## tetragonal copper zinc aluminum selenide CuZn2AlSe4(110) surface in I-42m, no. 121, outermost layer Zn2Se2, subsurface CuAlSe2, from the bulk band edges
r²SCAN results
electron affinity: 3.98 eV

## monoclinic cobalt gallium fluoride CoGa2F9(100) surface in C2/m, no. 12, outermost layer a half-occupied layer of F, subsurface Ga, from the bulk band edges
r2SCAN+U results
electron affinity: 8.03 eV

## monoclinic SrAl4O7 (strontium dialuminate) in C2/c, no. 15, (100) facet, outermost layer a half-occupied layer of SrO, subsurface AlO2, from the bulk band edges
r²SCAN results
electron affinity: 0.94 eV

## monoclinic Sr(XeF2)3(PF6)2(001) surface in C2/m, no. 12, outermost layer F, subsurface F (out of Xe2F), F2P, F, F, 2 F, 2 Xe (out of Xe2F), 2 F, Sr and 2 F, from the bulk band edges
r2SCAN+rVV10 results
electron affinity: 7.03 eV

## monoclinic calcium bismuth copper selenide CaBiCuSe3(001) surface in P2_1/m, no. 11, outermost layer Se, subsurface BiSe, from the bulk band edges
HSE06 results
electron affinity: 3.72 eV

## CsEuBr3 in Pnma, (001) surface, ending in 2 Br over Br, from the bulk band edges
r2SCAN+rVV10 results
electron affinity: 2.14 eV

## monoclinic ordered Ga0.25Al0.75N(010) surface in Pm, no. 6, outermost layer GaAlN2, subsurface Al2N2, from the bulk band edges
HSE06 results
electron affinity: 1.78 eV

## rhombohedral magnesium titanium nitride MgTiN2(10-110) surface in R-3m, no. 166, outermost layer N, subsurface MgTi, from the bulk band edges
r²SCAN results
electron affinity: 3.70 eV

## CuGaTeS in Cc, (11-1) surface, ending in Cu over S, from the bulk band edges
r²SCAN results
electron affinity: 4.21 eV

## La4O4Se3 in Amm2, (010) surface, ending in 2 Se (out of La4O4Se3) over La4O4Se2 (out of La4O4Se3) and La4O4Se3, from the bulk band edges
r²SCAN results
electron affinity: 3.73 eV

## monoclinic barium tin oxide BaSn2O3(010) surface in C2/c, no. 15, outermost layer 2 Sn, subsurface 2 O, from the bulk band edges
HSE06 results
electron affinity: 2.20 eV

## Sc2O3 in R-3c, (01-12) surface, ending in O over Sc, from the bulk band edges
r²SCAN results
electron affinity: 1.22 eV

## monoclinic SiSe2 (silicon diselenide) in P2_1/c, no. 14, (100) facet, outermost layer 2 Se, subsurface Si, from the bulk band edges
HSE06 results
electron affinity: 3.19 eV

## Cu2Al2TeSe3 in C2, (110) surface, ending in Cu over Se, from the bulk band edges
r²SCAN results
electron affinity: 3.76 eV

## InTeCl in P21/c, (010) surface, ending in Cl over In, from the bulk band edges
HSE06 results
electron affinity: 4.79 eV

## monoclinic lanthanum zinc iridium oxide La2ZnIrO6(010) surface in P2_1/c, no. 14, outermost layer a half-occupied layer of O, subsurface a half-occupied layer of O, La, O, ZnIr, O, La, 2 O, 2 O and La, from the bulk band edges
r²SCAN results
electron affinity: 4.18 eV